Compound, System, Theory, Remark, Result
a-InGaZnO4 with 6.9 surface OH sites per nm², "band of the O-H stretch of OH bonded to Al (one mode per cell) at the reacting site after the step O-AlMe(OiPr)* + H2O → O-Al(OH)(OiPr)* + CH4 (earlier: AlMe2(OiPr) monomer binds at O-H and loses Me as CH4), cell area 1.2 nm²", PBEsol, "not checked against measurements; one small patch, and a learned potential made the glass; the product may have lower forms; rough, from few k-points", sum of the two in-plane components of the infrared intensity per cell 40 km/mol
OH-terminated 4H-SiC(0001) (one OH per surface Si atom), "band of the O-H stretch of hydrogen-bonded OH bonded to Si (the 2nd highest in wavenumber of 3 such; one mode per cell) at the reacting site after the step O-H* + Hf(NMe2)4 → O-Hf(NMe2)3* + HNMe2, cell area 1.0 nm²", r²SCAN+rVV10, not checked against measurements; an idealized termination; the product may have lower forms, surface-normal component of the infrared intensity per cell 170 km/mol
a-SiO2 with 4.1 surface OH sites per nm², "band of the O-H stretch of hydrogen-bonded OH bonded to Si (the highest in wavenumber of 3 such; one mode per cell) at the reacting site after the step O-H* + SiMe3(OEt) → O-SiMe2(OEt)* + CH4, cell area 1.5 nm²", r²SCAN+rVV10, "not checked against measurements; one small patch, and a learned potential made the glass; the product may have lower forms", surface-normal component of the infrared intensity per cell 12 km/mol
otherwise H-covered Si(001)-2×1, "band of the antisymmetric Ge-H stretch of GeH3 bonded to Ge (2 modes per cell) at the reacting site after the step Ge2H6(g) → Ge2H5* + H* (at the two atoms of one dimer (bare Ge and bare Ge)), 2.4 nm² cell", PBEsol, not checked against measurements; the product may have lower forms, surface-normal component of the infrared intensity per cell 65 km/mol
hydroxylated alpha-Al2O3 (0001) carrying 15.3 × 10¹⁴ bridging OH/cm², "band of the Hf-Cl stretch of Cl bonded to Hf (one mode per cell) at the reacting site before the step O-H* + (O)2HfCl2* → (O)3HfCl* + HCl (earlier: HfCl4 binds at O-H and loses Cl as HCl, then the grafted group loses Cl as HCl to another O-H), cell area 1.4 nm²", r²SCAN+rVV10, "not checked against measurements; less sure, as it couples to atoms that were held", surface-normal component of the infrared intensity per cell 15 km/mol
pristine Rh(111) slab, "band of the C-O stretch of O bonded to C and Rh (one mode per cell) at the reacting site after the step CoCp(CO)2 → Co(C5H5)(CO)* + CO*, cell area 1.0 nm²", PBEsol, not checked against measurements; the product may have lower forms, surface-normal component of the infrared intensity per cell 13 km/mol
bare Ir(111), "band of the symmetric C-H stretch of CH3 bonded to Pt (2 modes per cell) at the reacting site after the step Pt(MeCp)Me3 → Pt(MeCp)Me2* + Me*, 1.0 nm² cell", PBEsol, "not checked against measurements; other bonds also changed, which the equation doesn't show; the product may have lower forms", surface-normal component of the infrared intensity per cell 17 km/mol
"(2×2)-O/Ru(0001), 0.25 ML in hcp hollow sites", "band of the Hf-O stretch of O bonded to Hf and two Ru (one mode per cell) at the reacting site after the step HfCl4 → HfCl3* + Cl*, cell area 1.0 nm²", PBEsol, not checked against measurements; the product may have lower forms, surface-normal component of the infrared intensity per cell 6.0 km/mol